DFT results

- Zn_Si substitutional defect near the amorphous SiO₂–amorphous InGaZnO₄ interface, model 2, 4-coordinated site (all O) in amorphous SiO₂, 1.6 Å away from interface 2: HISS (remark: one site in one model; a metastable level in HSE06; includes a wider rearrangement of the stack; not converged with the cell's size; the same calculation in HSE06 missed its lab check) transition level above valence band of amorphous InGaZnO4 (0/-1) 1.86 eV, transition level above valence band of amorphous InGaZnO4 (-1/-2) 1.52 eV
- Fe substituting for Ga near the a-Al₂O₃/a-InGaZnO₄ interface, 5-coordinated site (all O) in amorphous InGaZnO₄, 0.4 Å away from interface 2: HSE06 hybrid DFT (remark: one site in one model; one charge is only metastable; the glass itself may hold the carrier) transition level above valence band of amorphous InGaZnO4 (0/-1) 2.92 eV, transition level below conduction band of amorphous InGaZnO4 (0/-1) -0.30 eV, transition level above valence band of amorphous Al2O3 (0/-1) 2.79 eV, transition level below conduction band of amorphous Al2O3 (0/-1) 2.64 eV